{"formula": "ZrSiO4", "sg": "I41/amd", "case": "La on Zr's site next to La on Zr's site, charge +2, spin 2, about C2 symmetry, nucleus: O with 1 Si at 1.67 Å and 2 Zr at 2.24 to 2.32 Å, 5.67 Å from the atom with the most spin, mean of 2 alike", "xc": "PBEsol on HSE06 geometries", "remark": "the defect's images may have set the spin's place", "isotropic ¹⁷O hyperfine coupling a [MHz]": -8.18, "axial ¹⁷O hyperfine coupling b (A∥ = a + 2b) [MHz]": -12.6, "quadrupole coupling eQVzz/h of ¹⁷O [MHz]": -3.19, "net spin on the atom (in its Voronoi cell) [electrons]": 0.325}
{"formula": "bixbyite In2O3", "sg": "Ia-3", "case": "Ga on In's site next to Zn on In's site, charge 0, spin 1/2, on the In site with 6 O at a mean 2.18 Å and the In site with 6 O at a mean 2.19 Å, about C1 symmetry, nucleus: O with 4 In at 2.13 to 2.27 Å, 2.71 Å from the atom with the most spin", "xc": "r2SCAN on HSE06 geometries", "remark": "a lower, rearranged state exists; in a test radical the isotropic part was over 25% off the all-electron value", "isotropic ¹⁷O hyperfine coupling a [MHz]": -11.9, "axial ¹⁷O hyperfine coupling b (A∥ = a + 2b) [MHz]": -14.1}
{"formula": "hexagonal lanthanum oxide", "case": "antimony replacing lanthanum (Sb_La), charge +1, spin 1/2, about C3v symmetry, nucleus: O with 1 Sb at 1.99 Å and 3 La at 2.53 to 2.66 Å, 1.99 Å from the atom with the most spin, mean of 3 alike", "xc": "HSE06", "remark": "this charge is never the stable one", "isotropic ¹⁷O hyperfine coupling a [MHz]": -58.4, "axial ¹⁷O hyperfine coupling b (A∥ = a + 2b) [MHz]": -26.5, "quadrupole coupling eQVzz/h of ¹⁷O [MHz]": -5.79, "field-gradient asymmetry η": 0.08, "net spin on the atom (in its Voronoi cell) [electrons]": 0.161, "net s spin on the atom (in its PAW sphere) [electrons]": 0.008}
{"formula": "alpha-alumina", "sg": "R-3c, No. 167", "case": "osmium replacing aluminum (Os_Al), charge -2, spin 1/2, about C1 symmetry, nucleus: O with 4 Al at 1.84 to 2.05 Å, 4.78 Å from the atom with the most spin", "xc": "DD-PBE0 on HSE06 geometries", "remark": "this charge is never the stable one", "isotropic ¹⁷O hyperfine coupling a [MHz]": -9.34, "axial ¹⁷O hyperfine coupling b (A∥ = a + 2b) [MHz]": -1.13, "quadrupole coupling eQVzz/h of ¹⁷O [MHz]": 3.83, "net spin on the atom (in its Voronoi cell) [electrons]": 0.007}
{"formula": "antiferrodistortive strontium titanate", "case": "iridium replacing titanium (Ir_Ti), charge +2, spin 3/2, about C1 symmetry, nucleus: O with 1 Ir at 1.89 Å, 1 Ti at 2.13 Å and 2 Sr at 2.72 to 2.76 Å, 1.89 Å from the atom with the most spin", "xc": "r2SCAN on HSE06 geometries", "remark": "some of the distortion may be the host's own; in a test radical the isotropic part was over 25% off the all-electron value", "isotropic ¹⁷O hyperfine coupling a [MHz]": -9.03, "axial ¹⁷O hyperfine coupling b (A∥ = a + 2b) [MHz]": 6.27}
{"formula": "HfSiO4", "sg": "I41/amd", "case": "vanadium (V, which isn't a vacancy) on Hf's site, charge -1, spin 1, about Cs symmetry, nucleus: O with 1 Si at 1.62 Å, 1 V at 2.10 Å and 1 Hf at 2.22 Å, 2.1 Å from the atom with the most spin, mean of 2 alike", "xc": "DD-PBE0 on HSE06 geometries", "isotropic ¹⁷O hyperfine coupling a [MHz]": 3.25, "axial ¹⁷O hyperfine coupling b (A∥ = a + 2b) [MHz]": -0.91, "net spin on the atom (in its Voronoi cell) [electrons]": 0.010}
{"formula": "monoclinic hafnium oxide", "sg": "P21/c, No. 14", "case": "lutetium–carbon defect pair (Lu_Hf–C_O), charge 0, spin 1/2, on the O site with 3 Hf at a mean 2.08 Å, about C1 symmetry, nucleus: O with 3 Hf at 2.04 to 2.13 Å, 2.72 Å from the atom with the most spin", "xc": "r2SCAN on HSE06 geometries", "remark": "in a test radical the isotropic part was over 25% off the all-electron value", "isotropic ¹⁷O hyperfine coupling a [MHz]": -11.5, "axial ¹⁷O hyperfine coupling b (A∥ = a + 2b) [MHz]": -4.54}
{"formula": "alpha-quartz silica", "sg": "P3221, No. 154", "case": "magnesium–hafnium defect pair (Mg_Si–Hf_Si), charge -1, spin 1/2, about C1 symmetry, nucleus: O with 1 Si at 1.58 Å and 1 Mg at 1.88 Å, 2.41 Å from the atom with the most spin", "xc": "PBEsol on HSE06 geometries", "remark": "HSE06, which gave the structure, may spread the hole too far", "isotropic ¹⁷O hyperfine coupling a [MHz]": -32.9, "axial ¹⁷O hyperfine coupling b (A∥ = a + 2b) [MHz]": -41.4, "quadrupole coupling eQVzz/h of ¹⁷O [MHz]": 3.23, "net spin on the atom (in its Voronoi cell) [electrons]": 0.265}
{"formula": "baddeleyite (zirconia)", "case": "yttrium–carbon defect pair (Y_Zr–C_O), charge +2, spin 1/2, on the O site with 3 Zr at a mean 2.09 Å, about C1 symmetry, nucleus: O with 1 C at 1.37 Å, 1 Zr at 2.15 Å and 1 Y at 2.30 Å, 1.37 Å from the atom with the most spin", "xc": "PBEsol on HSE06 geometries", "isotropic ¹⁷O hyperfine coupling a [MHz]": -5.02, "axial ¹⁷O hyperfine coupling b (A∥ = a + 2b) [MHz]": -20.3, "quadrupole coupling eQVzz/h of ¹⁷O [MHz]": -6.93, "net spin on the atom (in its Voronoi cell) [electrons]": 0.124}
{"formula": "ordered Hf0.5Zr0.5O2", "sg": "Pc, No. 7", "case": "yttrium–nitrogen defect pair (Y_Zr–N_O), polar orthorhombic phase, Hf and Zr in alternate (001) planes, charge +3, spin 1/2, on the O site with 1 Hf and 2 Zr at a mean 2.11 Å, about C1 symmetry, nucleus: O with 2 Hf at 2.06 to 2.36 Å and 2 Zr at 2.16 to 2.22 Å, 3.5 Å from the atom with the most spin", "xc": "DD-PBE0 on HSE06 geometries", "isotropic ¹⁷O hyperfine coupling a [MHz]": -2.93, "axial ¹⁷O hyperfine coupling b (A∥ = a + 2b) [MHz]": -1.57, "net spin on the atom (in its Voronoi cell) [electrons]": 0.008}
{"formula": "MgO (magnesium oxide)", "case": "titanium–nitrogen defect pair (Ti_Mg–N_O), charge -1, spin 1, about C2 symmetry, nucleus: O with 6 Mg at 2.09 to 2.12 Å, 4.71 Å from the atom with the most spin, mean of 4 alike", "xc": "DD-PBE0 on HSE06 geometries", "isotropic ¹⁷O hyperfine coupling a [MHz]": -0.35, "axial ¹⁷O hyperfine coupling b (A∥ = a + 2b) [MHz]": -0.12, "quadrupole coupling eQVzz/h of ¹⁷O [MHz]": 0.12, "net spin on the atom (in its Voronoi cell) [electrons]": 0.001}
{"formula": "β-gallium oxide", "case": "lithium–iron defect pair (Li_Ga–Fe_Ga), charge 0, spin 5/2, on the Ga site with 4 O at a mean 1.84 Å and the Ga site with 6 O at a mean 2.00 Å, about C1 symmetry, nucleus: O with 2 Ga at 1.83 to 1.98 Å and 1 Fe at 1.94 Å, 1.94 Å from the atom with the most spin", "xc": "PBEsol on HSE06 geometries", "remark": "not a gapped ground state in this method", "isotropic ¹⁷O hyperfine coupling a [MHz]": -12.6, "axial ¹⁷O hyperfine coupling b (A∥ = a + 2b) [MHz]": -1.45, "quadrupole coupling eQVzz/h of ¹⁷O [MHz]": 4.62, "net spin on the atom (in its Voronoi cell) [electrons]": 0.162}
{"formula": "rutile titanium dioxide", "sg": "P42/mnm, No. 136", "case": "cobalt replacing titanium (Co_Ti), charge 0, spin 1/2, about C1 symmetry, nucleus: O with 2 Ti at 1.87 to 2.07 Å and 1 Co at 1.89 Å, 1.89 Å from the atom with the most spin", "xc": "HSE06", "remark": "a lower, rearranged state exists", "isotropic ¹⁷O hyperfine coupling a [MHz]": -1.10, "axial ¹⁷O hyperfine coupling b (A∥ = a + 2b) [MHz]": 7.23, "quadrupole coupling eQVzz/h of ¹⁷O [MHz]": -5.84, "field-gradient asymmetry η": 0.41, "net spin on the atom (in its Voronoi cell) [electrons]": -0.019, "net p spin on the atom (in its PAW sphere) [electrons]": -0.018}
{"formula": "zincblende silicon carbide", "case": "oxygen–carbon defect pair (O_C–C_Si), 3C polytype, charge +1, spin 1/2, about C3v symmetry, nucleus: O with 3 Si at 1.84 Å, part of the defect, 2.77 Å from the atom with the most spin", "xc": "DD-PBE0 on HSE06 geometries", "isotropic ¹⁷O hyperfine coupling a [MHz]": -47.4, "axial ¹⁷O hyperfine coupling b (A∥ = a + 2b) [MHz]": -0.73, "quadrupole coupling eQVzz/h of ¹⁷O [MHz]": 6.67, "net spin on the atom (in its Voronoi cell) [electrons]": 0.015}
{"formula": "rutile germanium dioxide", "sg": "P42/mnm, No. 136", "case": "cobalt replacing germanium (Co_Ge), charge 0, spin 1/2, about D2h symmetry, nucleus: O with 2 Ge at 1.86 to 1.91 Å and 1 Co at 1.87 Å, 1.87 Å from the atom with the most spin, mean of 4 alike", "xc": "PBEsol on HSE06 geometries", "isotropic ¹⁷O hyperfine coupling a [MHz]": -2.43, "axial ¹⁷O hyperfine coupling b (A∥ = a + 2b) [MHz]": 5.04, "quadrupole coupling eQVzz/h of ¹⁷O [MHz]": 8.01, "net spin on the atom (in its Voronoi cell) [electrons]": 0.036}
{"formula": "monoclinic InGaZnO4 (IGZO)", "sg": "P2/m, No. 10", "case": "nitrogen at an interstitial site (N_i), Ga and Zn ordered in rows, charge 0, spin 1/2, about Cs symmetry, nucleus: O with 2 Ga at 1.94 to 2.00 Å and 2 Zn at 1.96 Å, 2.59 Å from the atom with the most spin", "xc": "DD-PBE0 on HSE06 geometries", "isotropic ¹⁷O hyperfine coupling a [MHz]": 3.48, "axial ¹⁷O hyperfine coupling b (A∥ = a + 2b) [MHz]": -1.13, "quadrupole coupling eQVzz/h of ¹⁷O [MHz]": 1.64, "net spin on the atom (in its Voronoi cell) [electrons]": 0.002}
{"formula": "rutile tin dioxide", "sg": "P42/mnm, No. 136", "case": "zinc replacing tin (Zn_Sn), charge +2, spin 2, about C2v symmetry, nucleus: O with 2 Sn at 2.16 Å and 1 Zn at 2.33 Å, with the most spin, mean of 2 alike", "xc": "HSE06", "remark": "a lower, rearranged state exists", "isotropic ¹⁷O hyperfine coupling a [MHz]": -12.2, "axial ¹⁷O hyperfine coupling b (A∥ = a + 2b) [MHz]": -33.8, "quadrupole coupling eQVzz/h of ¹⁷O [MHz]": -14.3, "field-gradient asymmetry η": 0.35, "net spin on the atom (in its Voronoi cell) [electrons]": 0.936, "net s spin on the atom (in its PAW sphere) [electrons]": 0.013}
{"formula": "sinoite (disilicon dinitride oxide)", "case": "aluminum–aluminum defect pair (Al_Si–Al_Si), charge 0, spin 1, about C1 symmetry, nucleus: O with 2 Si at 1.61 to 1.64 Å, 4.54 Å from the atom with the most spin", "xc": "PBEsol on HSE06 geometries", "isotropic ¹⁷O hyperfine coupling a [MHz]": -3.10, "axial ¹⁷O hyperfine coupling b (A∥ = a + 2b) [MHz]": -2.36, "quadrupole coupling eQVzz/h of ¹⁷O [MHz]": -4.66, "net spin on the atom (in its Voronoi cell) [electrons]": 0.027}